We ran r²SCAN+SOC on Ti11PdIr4 [Cc, #9] (far configuration) and found that its DOS within ~0.4 eV of EF is 1.067 states/eV per atom.
When Mn_Cu (site 1 of 2) in ZrCu6Ga6 [Immm, #71] (x_Mn = 16.7%) is calculated with DFT-LDA, the DOS within ~0.4 eV of EF is 0.455 states/eV per atom, the spin polarization around the Fermi energy is -19.79 %, the net spin magnetic moment per cell is 2.601 Bohr magnetons and the largest local spin magnetic moment μ_spin is 2.430 Bohr magnetons.
When CaNi4O8 [R-3m] is calculated with BEEF-vdW, the DOS within ~0.4 eV of EF is 0.568 states/eV per atom, the spin polarization around the Fermi energy is 25.16 % and the largest local spin magnetic moment μ_spin is 1.404 Bohr magnetons.
When hexagonal diplatinum silicide is calculated with optB88-vdW, the DOS within ~0.4 eV of EF is 0.224 states/eV per atom.